Crystal; Space group; System; Method; Remark; Result
dissociation of adsorbed MoO(OH)Cl into adsorbed Mo(OH)Cl and O on Mo/N-terminated β-Mo2N(001); -; -; harmonic transition-state theory on RPBE//rev-vdW-DF2; -; "log10 of the forward rate constant in s⁻¹ (200 °C) 0.5; log10 of the forward rate constant in s⁻¹ (300 °C) 2.6; log10 of the forward rate constant in s⁻¹ (400 °C) 4.1; log10 of the backward rate constant in s⁻¹ (300 °C, per site at unit coverages) 9.3"
silicon replacing aluminum at a Σ5 (310)[001] symmetrical tilt boundary in CsCl-structured NiAl; -; solute concentration per unit boundary area: 1.29 nm⁻²; PBEsol + Landauer transport; "the same calculation in r2SCAN missed its lab check on pure metals' clean boundaries; may not be converged"; "specific resistance added to the clean boundary's 0.054 fΩ m²; specific resistance 0.610 fΩ m²; mean electron reflection probability 38.0 %; Landauer conductance per area 0.6236 ×10¹⁵ S/m²"
5-atom Rh cluster on hydroxylated α-Al2O3(0001), with 15.3 bridging OH per nm²; -; minimum-energy configuration found, non-reacted with the surface; r2SCAN+rVV10; this method missed its lab check; "binding energy per atom against isolated adatoms (positive if bound) 2.01 eV; energy to detach one atom as an isolated adatom 2.89 eV; energy per atom relative to the bulk metal 2.67 eV; binding energy per atom against free atoms (positive if bound) 3.12 eV; energy to split into adsorbed clusters of 3 and 2 atoms 3.90 eV"
bare RuAl(110) surface; -; "C atom (in C2H6FSi; bonded to 3 H and Si; one of 2 alike) of reacted SiMe3F (split into C2H6FSi (on Ru) and CH3 (on Ru)), θ = 1.00 nm⁻²"; r2SCAN ΔSCF on r2SCAN+rVV10 geometries; "its lab check passed, but had no case like this; other products may be lower"; core-level C 1s binding energy (from the Fermi level, calibrated to one measured line) 283.66 eV
clean ruthenium (0001) surface; -; "reaction AlMe2(OiPr) → AlMe(OiPr)* + Me* (AlMe2(OiPr) = isopropoxodimethylaluminium) at a full inhibitor layer of butanethiol (bound by BuSH → C4H9S* + ½ H2; 5.7 per nm²), less one molecule per cell,, in-plane cell area 1.57 nm²"; r2SCAN+rVV10; -; "Bader charge of the reacting Al atom at the transition state 2.25 e; Bader charge of the reacting C atom at the transition state -0.31 e"
surface reaction Al(CH3)2ClI_ads → Al(CH3)ClI_ads + CH3_ads on Al3Ta(110), Al termination; -; -; rev-vdW-DF2; the barrier may be too low, as DFT didn't follow the whole path; "Al-C distance in the transition state (breaking bond) 2.66 Å; magnitude of the transition state's imaginary frequency (rigid slab) 25 cm-1; net Bader charge on the adsorbate in the transition state -1.39 e; zero-point correction to the forward barrier 0.00 eV"
melt-quenched amorphous InGaZnO4 (quench rate 3 K/ps); -; O atom (bonded to 2 In and 1 Zn at 1.87 to 2.04 Å), sample 5, generated by quenching, no defect introduced; r2SCAN; "such values missed their lab check; a learned potential made the glass"; "quadrupole coupling C_Q of ¹⁷O 4.56 MHz; field-gradient asymmetry η 0.20"
an intermediate of the gas-phase addition MoOF4 + BH3 → MoH(BH2O)F4; -; singlet, with both the old and the new bonds; r2SCAN-D4//ωB97X-D3(BJ); not checked against measurements; enthalpy at 298 K relative to the separated reactants -41.4 kJ/mol
polar orthorhombic (Pca21) ZrO2 with La on 12.5% of the cation sites, Si on 6.25% of the cation sites and compensating vacancies on 3.12% of the O sites; -; stress-free, one quasi-random Zr26La4Si2O62 cell; PBEsol; "not checked against measurements; the polar phase is strongly distorted"; "lattice constant a 5.343 Å; lattice constant b 5.114 Å; lattice constant c 5.147 Å"
one adsorbed Pt atom at a B-type step (triangular, {111}-like step face) on Pt(111); -; -; transition-state theory on RPBE with PBEsol's prefactor; "the same calculation in r2SCAN+rVV10 missed its lab check on barriers; the program warned about an electronic state; the prefactor is assumed, and may be tenfold off"; "rate per path of descending the step by exchange (25 °C) 0.39 s⁻¹; rate per path of descending the step by exchange (100 °C) 140 s⁻¹; rate per path of descending the step by exchange (250 °C) 110000 s⁻¹; rate per path of descending the step by exchange (400 °C) 4.4e+06 s⁻¹"
bare W(110); -; "reaction Ru(EtCp)2 → C14H17Ru* + H* (by C-H scission; Ru(EtCp)2 = bis(ethylcyclopentadienyl)ruthenium), 1.13 nm² cell"; r2SCAN+rVV10; "this method missed its lab check on barriers; crowded by its periodic images; the adsorbed molecule has a nearly broken bond"; activation barrier (from the adsorbed state) 0.34 eV
Si3Ge (space group P-4m2) with 12.5% of the Ge atoms replaced by C (1.5×10²¹ cm⁻³); -; long-range-ordered alloy, regularly spaced neutral dopants, constrained to the pristine r2SCAN cell, no SO coupling; LAK on r2SCAN geometries; not checked against measurements; "band velocity relative to the undoped band's (corrected for the array's band folding, conduction band, at the level that one electron per dopant would reach) 0.95; spectral weight kept by the unfolded band (conduction band, at the level that one electron per dopant would reach) 87 %; share of the band on C (conduction band, at the level that one electron per dopant would reach) 4.4 %; share of the band on the replaced atom before doping (conduction band, at the level that one electron per dopant would reach) 4.4 %"
ZrP2; Pnma; DFT-r2SCAN optimised structure, b0 < a0 < c0; r2SCAN; -; ballistic conductance per area (across the (111) plane) 0.148 ×10¹⁵ S/m²
rutile SnO2; P42/mnm; N on O's site, charge -1, atom: Sn with 1 N at 2.01 Å and 5 O at 2.09 to 2.10 Å, 2.0 Å from the defect; r2SCAN; -; "Bader charge of Sn (ground state) 2.49 e; change in the Bader charge of Sn (from the perfect crystal) -0.09 e"
IrI3 adsorbed on Si-terminated IrSi(011) (axes b < a < c); -; -; RPBE//rev-vdW-DF2; the same calculation in rev-vdW-DF2 missed its lab check on binding energies; "harmonic free energy of adsorption at 10 Pa (200 °C) -2.01 eV; harmonic free energy of adsorption at 10 Pa (300 °C) -1.71 eV; harmonic free energy of adsorption at 10 Pa (400 °C) -1.41 eV"
IrAl; Pm-3m; unsupported 0.78-nm-thick nanosheet with (111) faces, made, 9 atomic planes thick, aluminum outermost on each side; PBEsol + non-self-consistent spin-orbit coupling on rescaled r2SCAN geometries; -; density of states at the Fermi level 0.385 states/(eV atom)